Within GGA-PBEsol, Cu3Au-type TiIr₃ is found to have a C44 of 254.6 GPa, a polycrystalline Poisson's ratio ν (Hill average) of 0.257, a vL (polycrystal) of 5.624 km s⁻¹, a vt (polycrystal) of 3.216 km s⁻¹ and an elastic-constant Debye temperature TD of 440.4 K.
Within PET-OMat-S (machine-learned potential), Sc₂HfZnN (P4/mmm, #123) is found to have a C44 of 80.69 GPa, a polycrystalline Poisson's ratio ν (Hill average) of 0.206, a vL (polycrystal) of 5.873 km s⁻¹, a vt (polycrystal) of 3.572 km s⁻¹ and an elastic-constant Debye temperature TD of 457.4 K.
ScTiRh (P-62m, #189) was studied in PET-OMAD-S (machine-learned potential), where its C44 equals 38.30 GPa, its polycrystalline Poisson's ratio ν (Hill average) equals 0.385, its vL (polycrystal) equals 5.054 km s⁻¹, its vt (polycrystal) equals 2.182 km s⁻¹ and its elastic-constant Debye temperature TD equals 282.8 K.
Mg₃HfPd₄ (P4/mmm, #123) was studied in PET-OMat-S (machine-learned potential), where its C44 equals 50.45 GPa and its polycrystalline Poisson's ratio ν (Hill average) equals 0.397.
Within MACE-MPA-0 (machine-learned potential), HfZrCu2 (P4mm) is found to have a C44 of 62.47 GPa, a polycrystalline Poisson's ratio ν (Hill average) of 0.323, a vL (polycrystal) of 4.421 km s⁻¹, a vt (polycrystal) of 2.263 km s⁻¹ and an elastic-constant Debye temperature TD of 292.7 K.
HfZrSn₂S₈ (I-4m2, #119) was studied in MACE-MPA-0 (machine-learned potential) (remark: doubtful: the cell is unstable against strain in DFT), where its C44 equals 27.41 GPa, its polycrystalline Poisson's ratio ν (Hill average) equals 0.357, its vL (polycrystal) equals 4.912 km s⁻¹, its vt (polycrystal) equals 2.317 km s⁻¹ and its elastic-constant Debye temperature TD equals 270.1 K.
Sr2CaCu (P4mm) was studied in SevenNet-0 (machine-learned potential), where its C44 equals 6.91 GPa, its polycrystalline Poisson's ratio ν (Hill average) equals 0.321, its vL (polycrystal) equals 3.186 km s⁻¹, its vt (polycrystal) equals 1.638 km s⁻¹ and its elastic-constant Debye temperature TD equals 164.9 K.
Within PET-OMAD-S (machine-learned potential), Ti₃InGa₂ (P4/mmm, #123) is found to have a C44 of 88.16 GPa, a polycrystalline Poisson's ratio ν (Hill average) of 0.289, a vL (polycrystal) of 5.237 km s⁻¹, a vt (polycrystal) of 2.855 km s⁻¹ and an elastic-constant Debye temperature TD of 374.3 K.
Within HSE12s, NiCo₂In₃ (P4/mmm, #123) (remark: doubtful) is found to have a C44 of 55.82 GPa, a polycrystalline Poisson's ratio ν (Hill average) of 0.303, a vL (polycrystal) of 4.161 km s⁻¹, a vt (polycrystal) of 2.211 km s⁻¹ and an elastic-constant Debye temperature TD of 287.6 K.
Within MACE-MPA-0 (machine-learned potential), MgRh₃In₂ (P-3m1, #164) is found to have a C44 of 50.05 GPa, a polycrystalline Poisson's ratio ν (Hill average) of 0.309, a vL (polycrystal) of 4.723 km s⁻¹, a vt (polycrystal) of 2.485 km s⁻¹ and an elastic-constant Debye temperature TD of 324.9 K.
In₄Al₂PSb₅ (P3m1, #156) was studied in GGA-PBEsol, where its C44 equals 18.85 GPa, its polycrystalline Poisson's ratio ν (Hill average) equals 0.296, its empirically estimated Vickers hardness equals 3.462 GPa, its vL (polycrystal) equals 3.928 km s⁻¹, its vt (polycrystal) equals 2.115 km s⁻¹ and its elastic-constant Debye temperature TD equals 223.5 K.
Within r²SCAN, SrErIr₄ (F-43m, #216) is found to have a C44 of 73.90 GPa, a max. atomic spin moment ms of 2.911 μB, a polycrystalline Poisson's ratio ν (Hill average) of 0.348, a vL (polycrystal) of 4.190 km s⁻¹, a vt (polycrystal) of 2.023 km s⁻¹ and an elastic-constant Debye temperature TD of 257.1 K.